SrNi5As3 (Cmcm), (010) surface, no spin | r2SCAN meta-GGA | surface energy γ 1.2 J/m2
CuGa2O4 (I41/amd), (110) surface | r2SCAN+rVV10 | surface energy γ 1.4 J/m2
(10-14)-oriented CdGaSbTe surface (No. 160) | r2SCAN meta-GGA | surface energy γ 0.5 J/m2
(112)-oriented TaFeSi surface (No. 62) | r2SCAN meta-GGA | surface energy γ 2.4 J/m2
(100)-oriented Nb3WMo6 surface (No. 11) | r2SCAN meta-GGA | surface energy γ 3.2 J/m2
Sr3Ga2O6 (R-3), (0001) surface | r2SCAN+rVV10 | surface energy γ 1.1 J/m2
(10-10)-oriented Hf3Zr2Ge3 surface (No. 193) | r2SCAN meta-GGA | surface energy γ 1.8 J/m2
(011)-oriented Y5In2O2 surface (No. 74) | r2SCAN meta-GGA | surface energy γ 0.9 J/m2
(130)-oriented LiZnI3 surface (No. 36) | r2SCAN+rVV10 | surface energy γ 0.2 J/m2
(31-2)-oriented Ti3Nb2C4 surface (No. 12) | r2SCAN meta-GGA | surface energy γ 2.0 J/m2
(100)-oriented SrGdRh4 surface (No. 216) | r2SCAN meta-GGA | surface energy γ 1.5 J/m2
(101)-oriented Be2SnGeP4 surface (No. 82) | r2SCAN+rVV10 | surface energy γ 1.2 J/m2
Fe5GaAl4 (P4/mmm), (001) surface | r2SCAN meta-GGA | surface energy γ 1.9 J/m2
FeIr3 (I4/mmm), (213) surface | r2SCAN meta-GGA | surface energy γ 2.7 J/m2
InTi4N3 (P63/mmc), (10-10) surface | r2SCAN meta-GGA | surface energy γ 1.8 J/m2
(021)-oriented D0a TaNi3 surface, non-spin-polarized | r2SCAN+rVV10 | surface energy γ 3.0 J/m2